Formula  Case  Method  Remark  ε(+2/+1) − E_VBM, a-Al2O3 [eV]
O-vacancy defect near the interface of an amorphous Al2O3 film on amorphous SiO2  interface 2, depth 5.4 Å into a-Al2O3, 2 aluminum neighbors  r2SCAN  one site in one model; a metastable level in HSE06; the glass itself may hold the carrier; a nearby site is lower; a lower state of another sort isn't counted; includes a wider rearrangement of the stack; not converged with the cell's size; a lower structure may be missing; the same calculation in HSE06 missed its lab check  4.08